Simulation summary

Calculations on C_O-Si_Hf in monoclinic hafnium oxide (P2₁/c) (charge +1, spin 1/2, on the O site with 4 Hf at a mean 2.20 Å, about C1 symmetry, nucleus: O with 3 Hf at 2.06 to 2.16 Å, 2.85 Å from the atom with the most spin) with r2SCAN on HSE06 geometries (remark: this charge is never the stable one) yield a quadrupole coupling eQVzz/h of ¹⁷O of 0.98 MHz and a net spin on the atom (in its Voronoi cell) of 0.011 electrons.
Calculations on Mg_Zn-Zn_Ga in monoclinic IGZO (P2/m) (Ga and Zn ordered in rows, charge 0, spin 1/2, about C1 symmetry, nucleus: O with 1 Ga at 1.89 Å, 2 Zn at 1.99 Å and 1 Mg at 2.10 Å, 2.81 Å from the atom with the most spin) with r2SCAN on HSE06 geometries yield a quadrupole coupling eQVzz/h of ¹⁷O of 4.20 MHz and a net spin on the atom (in its Voronoi cell) of 0.030 electrons.